Calculated properties

A neutral Ge vacancy in Sr2SnGe2 (space group P4/mbm) (30-atom cell) was studied in r2SCAN, where its density of electronic states g(E) within roughly 0.4 eV on either side of the Fermi level equals 0.403 states/eV per atom.
Within PBEsol, the neutral Gd self-interstitial in GdSiO (space group C2/m) (24-atom cell) (remark: doubtful) is found to have a M_tot per cell of 7.438 μB and a largest on-site spin moment of 6.851 μB.
Within SevenNet-l3i5 (machine-learned potential), a neutral Ga vacancy (site 3 of 4) in Ga4AlP2As3 (space group P1) (30-atom cell, from the pure elements) is found to have a ΔEf of 2.73 eV.
Within SevenNet-l3i5 (machine-learned potential), Li₂ZnSi (space group F-43m) is found to have a lowest ω_opt(Γ) (< 0 if imaginary) of 148.4 cm⁻¹.
Sr₂Pd₂Ga (space group Immm) was studied in LDA+SOC, where its density of electronic states g(E) within roughly 0.2 eV on either side of the Fermi level equals 0.504 states/eV per atom.
Within r²SCAN+SOC, Au15AgIn4 (space group P4/mmm) is found to have a density of electronic states g(E) within roughly 0.4 eV on either side of the Fermi level of 0.319 states/eV per atom.
Within HSE06, substitutional Au on the Ag site (6-fold site) in Ag₅Se₄ (space group I4/m) (1 in 15) (remark: doubtful: it includes the strain energy of another functional's geometry) is found to have a substitutional energy of 0.21 eV.
the TiHfNbC₃(110) surface (space group I4mm) (4.5 Å film) was studied in r2SCAN, where its density of electronic states g(E) within roughly 0.2 eV on either side of the Fermi level equals 0.279 states/eV per atom.
the Ag₂TlAsS₄(010) surface (space group I222) (16.9 Å film) was studied in WC (remark: doubtful: it includes the strain energy of another functional's geometry), where its surface energy σ equals 0.20 J/m².
Substitutional Ag on the Cd site (site 1 of 2) in ordered Cd₀.₇₅Zn₀.₂₅Te (space group P-4m2) (1 in 12) was studied in r2SCAN, where its lattice parameter a equals 4.507 Å, its cell parameter along the c axis equals 13.08 Å, its average distance from the dopant site to its 4 nearest neighbors equals 2.769 Å and its ΔV/V (per-atom volumes) equals -0.832 %.
the TiSiGe(010) surface (space group Fdd2) (6.5 Å film) was studied in PBEsol, where its surface energy σ equals 1.95 J/m².
K₂Li₂SnTe₄ (space group Fmm2) was studied in MACE-MPA-0+D3(BJ) (machine-learned potential), where its lowest ω_opt(Γ) (< 0 if imaginary) equals 46.10 cm⁻¹.